According to optB86b-vdW on r2SCAN geometries, Cu on N's site in Nb2N (P-31m) (the lowest of the inequivalent sites, rich limits set by the pure elements or spontaneous vacancies, ignoring other compounds) (remark: not checked against measurements) has a solution energy (Nb-rich, Cu from bulk Cu) of 3.10 eV and a solution energy (N-rich, Cu from bulk Cu) of 6.25 eV.